compound  space group  case  theory  remark  result
bare α-quartz SiO2(0001), closed by siloxane bridges  -  reaction ZrCl4 → ZrCl3* + Cl* (dissociative adsorption), 1.44 nm² cell  HSE06-D3(BJ)//r²SCAN+rVV10  r2SCAN+rVV10 missed its lab check on barriers; may be largely strain  activation barrier (from the adsorbed state) 3.89 eV; transition-state energy (relative to the separated reactants) 3.32 eV; overall barrier (largest rise from any state to a later one) 3.89 eV
Cu on Si's site near the interface of pseudomorphic Si0.75Ge0.25 on Si(001)  -  2.0 Å into the Si0.75Ge0.25 from interface 1, site bonded to 4 Si  HSE  one site in one model  vertical level above valence band of Si0.75Ge0.25 (charge -1 to -2) 0.82 eV; relaxation energy after the vertical transition (charge -1 to -2) 0.09 eV; vertical level above valence band of Si0.75Ge0.25 (charge -2 to -1) 0.63 eV; relaxation energy after the vertical transition (charge -2 to -1) 0.09 eV; mass-weighted displacement ΔQ between the charge states (-1/-2) 1.5 amu^½ Å
HfO2(-111) (monoclinic, hydroxylated, terminal OH 2.3/nm², bridging OH 2.3/nm²)  -  band of the antisymmetric Mo-O stretch of O bonded to Hf and Mo (one mode per cell) at the reacting site after the step O-MoO2Cl* + H2O → O-MoO2(OH)* + HCl (earlier: MoO2Cl2 binds at O-H and loses Cl as HCl), cell area 1.3 nm²  r²SCAN+rVV10  such values missed their lab check in r2SCAN+rVV10; the product may have lower forms  harmonic wavenumber 796 cm-1; harmonic wavenumber with D in place of H 796 cm-1
dissociation of adsorbed Si3H8 into SiH3SiHSiH3* and H* on Si-terminated Mo3Si(110) bearing 3.0 CO per nm²  -  surface cell area 1.35 nm²  r²SCAN+rVV10//rev-vdW-DF2  the same calculation in rev-vdW-DF2 missed its lab check on clean surfaces' barriers  energy of the transition state relative to the gas-phase reactant -1.83 eV; energy of the transition state less that on the clean surface, both relative to the gas 0.04 eV
GaAs(110) clean surface  -  reaction Be (adatom) + Ga (top layer) → Be (top layer) + Ga (adatom) (incorporation of an adatom), 1.35 nm² surface cell  rev-vdW-DF2//r²SCAN+rVV10  not checked against measurements  incorporation energy (negative if favourable) -1.22 eV
amorphous indium gallium zinc oxide with an atomic ratio of In:Ga:Zn = 1:3:2  -  O atom (bonded to 1 In, 1 Ga and 2 Zn; 3.08 Å from the defect) at an O vacancy (charge +2; the missing O was bonded to 2 In and 1 Ga; nearest metals In at 2.2 Å, Ga at 2.8 Å, In at 3.0 Å, Zn at 3.2 Å and Ga at 3.3 Å)  r²SCAN  not checked against measurements; a learned potential made the glass; without the cell's charged background, about 0.2 eV higher per unit of positive charge; with the core hole its sign may differ  initial-state O 1s binding-energy shift (relative to its element's mean in the defect-free film) 0.50 eV; initial-state O 1s binding-energy shift (relative to the same atom without the defect) 0.25 eV
MnCl2 (10-14)  -  reaction Mn(OH)2* → Mn vacancy + Mn(OH)2(g) at a top Mn atom (originally bonded to 5 Cl), 1.58 nm² surface cell  RPBE//r²SCAN+rVV10  not checked against measurements  desorption energy of the etch product 2.03 eV
amorphous In-Ga oxide (In:Ga = 1:1)  -  O atom (neighbours In at 2.03 Å (which has 5 O), In at 2.09 Å (6 O), In at 2.12 Å (5 O)), defect-free, quenched sample 5, 1 eV broadening, energy scale calibrated to ZnO's measured peak  LAK with a full core hole on r²SCAN geometries  such values missed their lab check; a learned potential made the glass  onset of the O K-edge absorption (where the cross-section reaches 0.25 Mb) 531.31 eV; centroid of the O K-edge absorption (over 528 to 548 eV) 538.46 eV; peak energy of the O K-edge absorption (1st of 5 peaks) 532.8 eV; peak energy of the O K-edge absorption (2nd of 5 peaks) 535.6 eV; peak energy of the O K-edge absorption (3rd of 5 peaks) 537.1 eV; peak energy of the O K-edge absorption (4th of 5 peaks) 540.9 eV
amorphous indium gallium zinc oxide with an atomic ratio of In:Ga:Zn = 2:1:3  -  Zn atom (neighbours O at 1.94, 1.95, 1.97 and 2.06 Å; nearest metal In at 3.06 Å; 2.56 Å from the defect) at an O vacancy with one H 2.1 Å away (charge 0; as H on metal; the missing O was bonded to 2 In, 1 Ga and 1 Zn; the metals nearest to the vacant site are In at 1.7 Å, In at 1.8 Å, Ga at 2.5 Å, Zn at 2.6 Å and Zn at 3.2 Å)  HSE06 on r²SCAN geometries  a learned potential made the glass; this form is never the stable one in HSE06  net s spin on the atom (in its PAW sphere) -0.002 electrons; net p spin on the atom (in its PAW sphere) -0.002 electrons; net d spin on the atom (in its PAW sphere) 0.003 electrons
zinc-blende SiC  -  Fe atom occupying a Si lattice site (Fe_{Si}), 3C polytype, charge +1, spin 1/2, about D2d symmetry, nucleus: C with 4 Si at 1.89 Å, 4.74 Å from the atom with the most spin, mean of 8 alike  HSE  the ground state is unsure; may be spin-contaminated  isotropic ¹³C hyperfine coupling a -2.04 MHz; axial ¹³C hyperfine coupling b (A∥ = a + 2b) -1.15 MHz; net spin on the atom (in its Voronoi cell) -0.012 electrons; net s spin on the atom (in its PAW sphere) -0.001 electrons; net p spin on the atom (in its PAW sphere) -0.008 electrons
gas-phase electron-impact dissociative ionization of BBr3·py to BBr2·py⁺ + a neutral Br atom, with 2 electrons outgoing  -  py: pyridine  CCSD(T)//ωB97X-D3(BJ)  not checked against measurements  thermochemical threshold energy at 0 K 9.07 eV
B-Nb2O5  -  Pb atom occupying a Nb lattice site (Pb_{Nb})  HSE  not checked against measurements  highest stable charge 1 e; lowest stable charge -3 e
the aqueous cleavage of the Ti-N bond of Ti(OH)3-NHTi(OH)3 (a cluster model of the oxidised surface of a nitride of Ti) by HF  -  3 further explicit waters, etchant at 1 mol/L, a path on which the metal first binds the new group  PBE0-D3(BJ)/SMD//B3LYP-D4  this method missed its lab check; includes the metal's uptake of water; the metal may hold too few waters; forms with a further bridge, which can be much lower, were left out  Gibbs energy of the reactant complex relative to the separated reactants (25 °C) -19.7 kJ/mol
P on Si's site with added H near the interface of HfO2/SiO2 on Si(001)  -  distance from interface 1 3.1 Å, within Si, upper (001) face adjoining SiO2  HSE  one site in one model; a metastable level; the passivant doesn't stay bonded at the defect; this method missed its lab check  transition level above valence band of Si (+2/+1) 0.23 eV; transition level above valence band of Si (+1/0) 0.06 eV
glassy InGaZnO4  -  reaction Zn-O + H2 → Zn-H + H-O of one molecule with one Zn-O bond, at one 1.99 Å bond picked as typical, with the attacked Zn bonded to 4 O, and the leaving O to 3 Zn and 1 In at angles of 107°, 108° and 126° to the bond, at the transition state  r²SCAN+rVV10  a learned potential made the glass; other bonds change too; reducing the cations instead may be far more favourable  Bader charge of the attacked Zn 1.27 e; Bader charge of the leaving O -1.23 e; Bader charge of the molecule's attacking H -0.31 e; Bader charge of the transferred H 0.29 e
Ru on one Ti site 2.2 Å below the TiN(100) surface  -  -  r²SCAN+rVV10 on rescaled rev-vdW-DF2 geometries  the same calculation in rev-vdW-DF2 missed its lab check on pure metals  substitution energy (Ru taken from solid Ru, Ti returned to solid Ti) 4.84 eV; segregation energy (from the like site 4.2 Å deep, negative if this site is favored) -0.49 eV
amorphous MgAl2O4  -  one Ne atom, at one cell's bottleneck, in a ring of 5 Al and 5 O atoms, centred 1.16 Å from the nearest atom of the undisturbed glass, closest contact Ne to Al 2.15 Å, at the transition state  r²SCAN+rVV10  a learned potential made the glass; bonds of the glass change  Bader charge of Ne -0.08 e; largest displacement of an atom of the glass 1.08 Å; strain energy of the glass 1.41 eV
hexagonal Re  P63/mmc  freestanding 0.48-nm-diameter nanowire oriented along the [10-10] direction, 6 atoms per period  RPBE on rescaled r²SCAN geometries  functionals differ widely on its moments  density of states at the Fermi level 1.23 states/(eV atom)
amorphous indium gallium zinc oxide with an atomic ratio of In:Ga:Zn = 2:1:1  -  Zn atom (bonded to 4 O; 3.20 Å from the defect) at an O vacancy holding one H (charge -1; as H on metal; the missing O was bonded to 2 In and 1 Ga; nearest metals In at 2.0 Å, In at 2.1 Å, Ga at 2.1 Å, Zn at 2.7 Å and Zn at 3.2 Å)  r²SCAN  not checked against measurements; a learned potential made the glass; it may ionize in a larger cell; metals trap two of the electrons, and in HSE06 such forms are almost never as stable as charge +1; without the cell's charged background, about 0.2 eV higher per unit of positive charge; with the core hole its sign may differ  initial-state Zn 1s binding-energy shift (relative to its element's mean in the defect-free film) -0.31 eV; initial-state Zn 1s binding-energy shift (relative to the same atom without the defect) 0.02 eV
reaction MoHCp(CO)3* + H* → MoCp(CO)3* + H2* on Mo(110) precovered with 11.4 H per nm²  -  surface cell area 1.75 nm²  harmonic transition-state theory on RPBE//rev-vdW-DF2  it may split as it lands; the barrier may be far too high, as the path may not begin at the reactant's lowest pose; only an estimate, as no saddle converged; may be too fast, as any rise to the separated fragments isn't counted  log10 of the forward rate constant in s⁻¹ (200 °C, per site at unit coverages) 3.7; log10 of the forward rate constant in s⁻¹ (300 °C, per site at unit coverages) 5.2; log10 of the forward rate constant in s⁻¹ (400 °C, per site at unit coverages) 6.2
AlP (F-43m) at a substitutional S doping level of 3.8×10²⁰ cm⁻³ (P-site dopant fraction x = 1.56%)  -  periodically doped with neutral impurities, r2SCAN cell parameters from before doping, excluding SOC  LAK on r²SCAN geometries  the same calculation in HSE06 missed its lab check  optical effective mass (undoped host with as many electrons in rigid bands) 0.419 m_e; unscreened plasma energy (undoped host with as many electrons in rigid bands) 1.12 eV
tetragonal (P42/nmc) Hf0.5Zr0.5O2 with Gd on 12.5% of the cation sites and compensating vacancies on 3.12% of the O sites  -  clamped to the polar phase's (001) plane at -2% biaxial strain, in its own lowest orientation, one quasi-random Hf14Zr14Gd4O62 cell  GGA-PBEsol  the same calculation in r2SCAN+rVV10 missed its lab check; the tetragonal cell is distorted, and is tetragonal only on average; nearer to cubic than to tetragonal  energy relative to the polar Pca21 film -33.8 meV per formula unit
c-CH2CH2CH2CH2CH2 on RuAl(110) with mixed Al/Ru termination  -  -  detailed balance with unit sticking on optB88-vdW//rev-vdW-DF2  the same calculation in rev-vdW-DF2 missed its lab check on binding energies  log10 of the desorption rate constant in s⁻¹ (200 °C) 8.2; log10 of the desorption rate constant in s⁻¹ (300 °C) 9.7; log10 of the desorption rate constant in s⁻¹ (400 °C) 10.6
reaction 3 Cu(P(CH3)3)Cp(g) + 4 Al(CH3)3(g) → Cu3Al(s) + 3 AlCp(g) + 3 P(CH3)3(g) + 12 CH3(g)  -  -  ωB97M-V with measured sublimation enthalpies and rev-vdW-DF2's formation energy of the solid  this method missed its lab check  reaction enthalpy at 298 K 21.42 eV